Crystal  Symmetry  System  Method  Remark  Result
amorphous SiO2 (4.1 OH/nm²)  -  etch step (*O)SiF3 + HF(g) + H2O(g) → *OH + H2O(g) + SiF4(g) (HF breaking the last Si-O back bond, with H2O as the proton's relay; once the site has reacted with 1 HF), 1.45 nm² cell, Si site starting with 1.56, 1.57 and 1.57 Å bonds to F and one 1.59 Å bond to O  r2SCAN+rVV10  one patch of a glass that a learned potential made; one site of one small amorphous model; the surface is metastable, as it has a lower form  new O–H bond length in the product 0.97 angstrom
N2H4 adsorbed on the Mo(110) surface precovered with 7.1 × 10^14 F atoms/cm²  -  slab area 1.12 × 10⁻¹⁴ cm² per cell  r2SCAN+rVV10//rev-vdW-DF2  the same calculation in rev-vdW-DF2 missed its lab check on clean surfaces; the layer rearranges into a higher form than its reference, and a lower one may exist  adsorbate binding energy (negative = attractive) -2.07 eV; change in adsorbate binding energy from the clean surface (positive = weakened, negative = strengthened) -0.19 eV
C6H6 adsorbed on Ru(10-11)  -  slab area 1.59 × 10⁻¹⁴ cm² per cell  r2SCAN+rVV10//rev-vdW-DF2  not checked against measurements  E_ads per adsorbate at 0.6 nm⁻² (average, negative = bound) -3.11 eV; E_ads per adsorbate at 1.3 nm⁻² (average, negative = bound) -3.04 eV; E_ads per adsorbate at 1.9 nm⁻² (average, negative = bound) -2.85 eV; E_ads per adsorbate at 2.5 nm⁻² (average, negative = bound) -2.73 eV
Sc/V co-substituted Pca2₁ ZrO2 (Sc on 9.38% of cation sites, V on 9.38% of cation sites)  -  σ = 0, Zr26Sc3V3O64 SQS (one configuration), monodomain, direction 1 = longest axis, direction 3 = +P defined from the fluorite structure  r2SCAN meta-GGA  not checked against measurements  31 component of the piezoelectric strain tensor d -3.2 pm/V; 32 component of the piezoelectric strain tensor d -1.8 pm/V; 15 component of the piezoelectric strain tensor d -12.5 pm/V; 24 component of the piezoelectric strain tensor d -0.5 pm/V
tetragonal P42/nmc ZrO2 with La substituting 12.5% of the cation sites and charge-compensating vacancies on 3.12% of the O sites  -  in-plane lattice fixed to the polar phase's (001) plane at -2% biaxial strain, most stable orientation of this phase, one Zr28La4O62 special quasirandom structure  r2SCAN+rVV10  not checked against measurements; the tetragonal cell is distorted, and is tetragonal only on average  calculated E_gap (counting any defect levels) 4.32 eV
IGZO  No. 10  Cr incorporated on the Ga sublattice (Cr_Ga), cation-ordered structure, lowest-energy configuration for each charge state  HSE06 hybrid DFT  the supercell may bias an open shell's anisotropy; not checked against measurements  formation enthalpy change ΔH_f of the defect (q = +1, E_F = E_VBM) at -1.5% hydrostatic volumetric strain 12 meV; formation enthalpy change ΔH_f of the defect (q = +1, E_F = E_VBM) at +1.5% hydrostatic volumetric strain -11 meV; E_form(ε_biax = -2%) − E_form(ε_biax = 0), (001) plane, q = +1, E_F = E_V -120 meV; E_form(ε_biax = +2%) − E_form(ε_biax = 0), (001) plane, q = +1, E_F = E_V 107 meV; ΔE_f (q = +1, E_F = E_VBM) at -1% strain under uniaxial stress along [100] -10 meV; ΔE_f (q = +1, E_F = E_VBM) at +1% strain under uniaxial stress along [100] 8 meV
cobalt  No. 225  suspended (111)-oriented film, 0.8 nm in thickness,, 4-atomic-layer-thick film  DFT (PBEsol)  -  relaxed interlayer distance between layers 1 and 2 from the top 1.927 angstrom; relaxed interlayer distance between layers 2 and 3 from the top 2.057 angstrom; relaxed interlayer distance between layers 3 and 4 from the top 1.927 angstrom
amorphous Si3N4 with 4.3 NH2 and 4.3 NH per 100 Å² of surface  -  reaction N-[C4H8O]* + Ru(EtCp)(dmpd) → N-Ru(EtCp)* + [C4H8O]dmpd* (Ru(EtCp)(dmpd) = (2,4-dimethylpentadienyl)(ethylcyclopentadienyl)ruthenium) at a full inhibitor layer of butanal (bound by butanal → C4H8O*; 0.9 per nm²), supercell area 1.16 nm², p_gas = 10 Pa  transition-state theory on r2SCAN+rVV10  not checked against measurements; crowded by its periodic images; from a constrained structure, not a true saddle; its edge-sharing tetrahedra may be unusually reactive; one patch of a glass that a learned potential made; the slab has a lower form; with estimated vibrations  log10 of the forward prefactor in s⁻¹ at 250 °C, with the adsorbed state as the initial state 14.3; lg(k/s⁻¹) for the reaction starting from the adsorbed state, 250 °C -48.2